Computed values

[r²SCAN shifted to the HSE06 gap] MgZnS2 [I-42d]: refractive index at 589 nm (E ⊥ c) = 2.19, refractive index along the c axis at 589 nm = 2.20
[r²SCAN] K1 Li6 O6 Ru1 [R3̄m]: occupation n_3p per K atom = 5.9, normalized first moment of the occupied K 3p projected density of states about the VBM = -13.09 eV, occupation n_4d per Ru atom = 5.5, normalized first moment of the occupied Ru 4d projected density of states about the VBM = -3.80 eV, occupation n_2p per O atom = 5.2, normalized first moment of the occupied O 2p projected density of states about the VBM = -2.15 eV